monoclinic Mg$_{2}$PtGa$_{2}$ (C2/m, No. 12) by DFT (r2SCAN) → Pt 5d partial density of states at the Fermi level per eV per Pt atom 0.17, Ga 4s partial density of states at the Fermi level per eV per Ga atom 0.061, Ga 4p partial density of states at the Fermi level per eV per Ga atom 0.49
tetragonal CaNi$_{2}$Zn$_{4}$ (I4/mmm, No. 139) by DFT (r2SCAN) → Ca 3d partial density of states at the Fermi level per eV per Ca atom 0.68, Ni 3d partial density of states at the Fermi level per eV per Ni atom 0.67, Zn 3d partial density of states at the Fermi level per eV per Zn atom 0.011
rhombohedral LaCo$_{3}$ (R$\bar{3}$m, No. 166) by DFT (r2SCAN) → La 5d partial density of states at the Fermi level per eV per La atom 0.73, La 4f partial density of states at the Fermi level per eV per La atom 0.064, Co 3d partial density of states at the Fermi level per eV per Co atom 0.64
orthorhombic Zr$_{3}$SiN (Cmcm, No. 63) by DFT (r2SCAN) → Zr 4d partial density of states at the Fermi level per eV per Zr atom 0.60, Si 3p partial density of states at the Fermi level per eV per Si atom 0.14, N 2p partial density of states at the Fermi level per eV per N atom 0.053